{"formula": "Mn3F8", "sg": "P2_1/c, no. 14", "case": "transition: Curie", "xc": "r²SCAN+U+rVV10 fit to orders", "mean-field estimate of the Curie point from Jij fitted to spin-configuration energies [K]": 144, "θCW (fit to energies of magnetic configurations) [K]": 144, "magnon bandwidth from energy mapping [meV]": 32, "spin stiffness D (fit to magnetic orderings) [meV Å²]": 11}
{"formula": "VO2", "sg": "Pca21", "case": "transition: Curie", "xc": "r²SCAN+U fit to orders", "mean-field estimate of the Curie point from Jij fitted to spin-configuration energies [K]": 322, "θCW (fit to energies of magnetic configurations) [K]": 322, "magnon bandwidth from energy mapping [meV]": 276, "spin stiffness D (fit to magnetic orderings) [meV Å²]": 331, "experiment": "VO2 (rutile, P42/mnm): Curie-Weiss temperature -720 K (magnetic susceptibility)"}
{"formula": "ilmenite-type NiMnO3", "case": "transition: Curie", "xc": "r²SCAN+U fit to orders", "mean-field estimate of the Curie point from Jij fitted to spin-configuration energies [K]": 307, "θCW (fit to energies of magnetic configurations) [K]": -181, "magnon bandwidth from energy mapping [meV]": 77, "spin stiffness D (fit to magnetic orderings) [meV Å²]": 520}
{"formula": "Mn2TiO6", "sg": "P1, no. 1", "case": "transition: Curie", "xc": "r²SCAN+rVV10 fit to orders, mean field", "mean-field estimate of the Curie point from Jij fitted to spin-configuration energies [K]": 115}